Computed values

Q: What does r2SCAN+rVV10 give for the polar Pca2₁ phase of HfO2 with 3.12 cat.% Be and compensating vacancies on 1.56% of O sites ((111) film, in-plane biaxial strain -2%, a single quasi-random Hf31BeO63 configuration)?
A: The mean Bader charge of Be is 1.76 e, the mean Bader charge of Hf is 2.72 e and the mean Bader charge of O is -1.37 e.

Q: What does DFT-HSE06 give for Al_Se point defect in suspended monolayer 1T-PtSe2?
A: The highest stable charge is 1 e and the lowest stable charge is -1 e.

Task: estimate the DFT-HSE06 result for Au_Li in ferroelectric TaLiO3 in R3c (remark: a further charge may be stable).
Answer: highest stable charge 4 e and lowest stable charge 0.00 e

Task: estimate the DFT-HSE06 result for the Al_Sn–F_O center in rutile SnO2 in P42/mnm (charge +1, spin 1/2, about Cs symmetry, nucleus: Al with 5 O at 1.85 to 2.04 Å, part of the defect, 2.04 Å from the atom with the most spin) (remark: the isotropic part lacks core polarization).
Answer: principal ²⁷Al hyperfine value (smallest in size) -14.8 MHz, principal ²⁷Al hyperfine value (middle in size) -17.6 MHz and principal ²⁷Al hyperfine value (largest in size) -17.9 MHz

Q: What does binary-encounter-Bethe (BEB) theory on Hartree-Fock orbitals with an ωB97M-V threshold give for gaseous GaCl2(NH2) (name: amidodichlorogallium) (remark: this method missed its lab check)?
A: The peak total electron-impact ionization cross section is 11.0 Å².

Q: What does binary-encounter-Bethe (BEB) theory on G0W0 levels//ωB97X-D3(BJ) give for gaseous n-C3F7OCH3 (name: heptafluoropropyl methyl ether) (remark: not checked against measurements)?
A: The total electron-impact ionization cross section at 15 eV is 0.227 Å², the total electron-impact ionization cross section at 20 eV is 2.07 Å², the total electron-impact ionization cross section at 30 eV is 7.05 Å², the total electron-impact ionization cross section at 50 eV is 12.9 Å², the total electron-impact ionization cross section at 70 eV is 15.4 Å² and the total electron-impact ionization cross section at 100 eV is 16.5 Å².

Q: What does DD-PBE0 on HSE06 geometries give for the Al_Ga–Mn_Ga center in wurtzite GaN in P63mc (charge 0, spin 2, about Cs symmetry, nucleus: Al with 4 N at 1.87 to 1.90 Å, part of the defect, 3.2 Å from the atom with the most spin) (remark: the isotropic part lacks core polarization)?
A: The isotropic ²⁷Al hyperfine coupling a is 3.07 MHz and the axial ²⁷Al hyperfine coupling b (A∥ = a + 2b) is 0.58 MHz.

Q: What does DFT-r2SCAN give for Zn2SnO4 (P4122) with W on 12.5% of the Zn sites (3.1×10²¹ cm⁻³) (periodic array of neutral dopants, site beside 6 O, at the undoped r2SCAN lattice, site symmetry 2, no spin-orbit coupling) (remark: the same calculation in HSE06 missed its lab check)?
A: The optical effective mass of the electrons is 0.643 m_e and the unscreened plasma energy is 2.57 eV.

Task: estimate the DFT-r2SCAN result for the V_O–H_i center in m-HfO2 (oxygen site having 3 hafnium neighbours, mean distance 2.08 Å, excess of spin-up over spin-down worth 0 μB at charge +3 and 1 μB at charge +2) (remark: one charge is never the lowest (negative U); the pair isn't bound at some charges; such barriers missed their lab check, and real ones can be far lower).
Answer: Marcus capture barrier (electron capture at charge +3) 0.09 eV

Task: estimate the rev-vdW-DF2 on r2SCAN+rVV10 geometries result for the reaction Zn-O + NH3 → Zn-NH2 + H-O of one molecule with one Zn-O bond in amorphous InGaZnO4 (lowest found in a search over such bonds) (remark: the same calculation in r2SCAN+rVV10 missed its lab check on reaction energies; a learned potential made the glass; the search is unsure in glasses with a metal; the attacked bond doesn't fully break).
Answer: reaction energy (from the free gas and the empty glass, negative if favourable) -0.20 eV

Task: estimate the r2SCAN+rVV10 result for the polar Pca2₁ phase of HfO2 with 12.5 cat.% Sc and compensating vacancies on 3.12% of O sites ((111) film with εxx = εyy = +2% in the film plane, one Hf28Sc4O62 SQS supercell, homogeneous reversal, former spacer layers carrying the polarization afterwards and former polar layers acting as spacers) (remark: not checked against measurements).
Answer: switching barrier 49.1 meV per formula unit, energy of the reversed state relative to the start, with the dopants left in place 26.1 meV per formula unit, spontaneous polarization (half the charge switched along c) 42.1 μC/cm² and spontaneous polarization (normal to the film) 23.9 μC/cm²

Q: What does r2SCAN on HSE06 geometries give for Y_Zr in zircon-type ZrSiO4 (charge 0, spin 1/2, about C1 symmetry, nucleus: Zr with 8 O at 2.06 to 2.31 Å, 2.13 Å from the atom with the most spin) (remark: the defect's images may have set the spin's place; the isotropic part lacks core polarization; in a test radical the isotropic part was over 25% off the all-electron value)?
A: The axial ⁹¹Zr hyperfine coupling b (A∥ = a + 2b) is 0.49 MHz.

Q: What does DFT-r2SCAN give for an unsupported 0.63-nm-thick nanosheet with (10-11) faces, made of Re in P63/mmc (6 atomic planes, both surfaces ending in Re 0.35 Å above the adjacent plane as cut)?
A: The density of states at the Fermi level is 1.08 states/(eV atom).

Q: What does LAK on r2SCAN geometries give for an O atom (bonded to 2 Ga and 1 Zn; 3.29 Å from the defect) at interstitial H (charge +1; as a hydroxyl; nearest metals Ga at 2.4 Å, Zn at 2.6 Å, Zn at 2.6 Å, Ga at 2.8 Å and Zn at 3.1 Å) in amorphous In-Ga-Zn oxide (In:Ga:Zn = 1:3:6) (remark: such values missed their lab check; a learned potential made the glass)?
A: The quadrupole coupling C_Q of ¹⁷O is 5.76 MHz.

Q: What does DFT-r2SCAN give for a Ga atom (bonded to 5 O; to 4 O without the defect; 2.98 Å from the defect) at interstitial H (charge -1; as H on metal; nearest metals Ga at 1.6 Å, Zn at 1.8 Å, Ga at 3.0 Å, Ga at 3.1 Å and Ga at 3.2 Å) in a-Ga-Zn-O (cation ratio Ga:Zn = 2:1) (remark: such values missed their lab check; a learned potential made the glass; usually not the lowest form at this charge; includes a lasting rearrangement of the glass)?
A: The quadrupole coupling C_Q of ⁷¹Ga is -16.1 MHz and the field-gradient asymmetry η is 0.36.

Q: What does DFT-HSE06 give for Al on Si's site with added H near the interface of nitrided SiO2 on 4H-SiC(11-20) (2.1 Å into the 4H-SiC from interface 1) (remark: one site in one model; one charge is only metastable; the passivant doesn't stay bonded at the defect; its depth differs with its charge; this method missed its lab check)?
A: The transition level above valence band of 4H-SiC (0/-1) is 4.90 eV.

Task: estimate the DFT-r2SCAN result for the N_O–Ta_Zr center in monoclinic ZrO2 in P21/c (0 charge state, on the oxygen site with 4 zirconium neighbors between 2.15 and 2.27 Å).
Answer: Bader charge of O (one atom 4.7 Å from the defect's centre) -1.30 e

Task: estimate the DFT-HSE06 result for the Cl_C–F_i center in 4H-SiC in P63mc (4H polytype, charge +1, spin 1/2, on the hexagonal site of C, about C1 symmetry, nucleus: Si with 3 C at 1.83 to 1.84 Å, 1 Cl at 2.55 Å and 1 Si at 2.63 Å, with the most spin) (remark: the isotropic part lacks core polarization).
Answer: principal ²⁹Si hyperfine value (smallest in size) -56.6 MHz, principal ²⁹Si hyperfine value (middle in size) -56.7 MHz and principal ²⁹Si hyperfine value (largest in size) -194 MHz

Q: What does RPBE give for a single Pt adatom on Au(111) under 1.5% of biaxial tension (remark: the same calculation in r2SCAN+rVV10 missed its lab check on metal adatoms)?
A: The adsorption energy from the free atom (negative if bound) is -3.439 eV.

Task: estimate the r2SCAN-D4//ωB97X-D3(BJ) result for the product complex of the vapor-phase ligand redistribution MoOF4 + TiCl4 → MoOClF3 + TiCl3F (multiplicity: singlet) (remark: not checked against measurements).
Answer: enthalpy at 298 K relative to the separated reactants -43.8 kJ/mol

Task: estimate the DFT-r2SCAN result for monoclinic (P21/c) Hf0.5Zr0.5O2 with Ga on 12.5% of the cation sites and compensating vacancies on 3.12% of the O sites (clamped to the polar phase's (111) plane at 0% biaxial strain, in its own lowest orientation, one quasi-random Hf14Zr14Ga4O62 cell) (remark: not checked against measurements; the monoclinic phase is strongly distorted).
Answer: energy relative to the polar Pca21 film 11.6 meV per formula unit

Q: What does ωB97X-D3(BJ) give for the reactant complex of the gas-phase oxidative addition Ru(CH3)Cp(CO) + HBr → RuH(CH3)CpBr(CO) (multiplicity: singlet)?
A: The Br-H distance (bond that the reaction breaks) is 1.43 Å, the Br-H Mayer bond order (bond that the reaction breaks) is 0.93, the Ru-Br distance (bond that the reaction forms) is 2.51 Å, the Ru-Br Mayer bond order (bond that the reaction forms) is 0.51, the Ru-H distance (bond that the reaction forms) is 3.15 Å and the Ru-H Mayer bond order (bond that the reaction forms) is 0.02.

Task: estimate the ωB97M-V/SMD//B3LYP-D4 with no outer waters result for aqueous [Ce(C10H12N2O8)(OH)]²⁻ (roughly pentagonal bipyramidal, doublet, ligand bound by 2 amine N and 4 carboxyl O; ligand, in any protonation state: ethylenediaminetetraacetate).
Answer: HOMO energy -7.805 eV, LUMO energy (may be a diffuse state) 0.714 eV, continuum solvation energy -763.2 kJ/mol and dipole moment (about the center of mass) 12.42 D

Q: What does rev-vdW-DF2 give for the reaction Rh(EtCp)(cod)* → Rh(cod)* + (EtCp)* on Rh(100) (cod: 1,5-cyclooctadiene) (remark: this method missed its lab check; only an estimate, as no saddle converged)?
A: The energy of the transition state relative to the gas-phase reactant is -1.59 eV.